We ran PBEsol on Mg2YAg [F-43m] and found that its volume is 21.6 Å³ per atom.
When MgPd₃Au₃ [P6₃/m] is calculated with EAM (force field), the volume is 16.4 Å³ per atom.
When LaPtGa₂Al₄ [P4/mmm] is calculated with PBEsol, the volume is 18.6 Å³ per atom.
When Ta₃W₂Mo₂ [P1̄] is calculated with PET-MAD-S 1.6 (machine-learned potential), the volume is 16.7 Å³ per atom.
When MgYAg₂ [P4/mmm] is calculated with r2SCAN, the volume is 21.1 Å³ per atom.
When SrCaNi₄F₁₂ [C2/m] is calculated with PBEsol, the volume is 13.1 Å³ per atom.
We ran HSE06 on CsKNa₂Te₂ [P3̄m1] and found that its volume is 37.9 Å³ per atom.
When La₂Pt₆Zn [P3̄m1] is calculated with PET-OMAD-S (machine-learned potential), the volume is 18.6 Å³ per atom.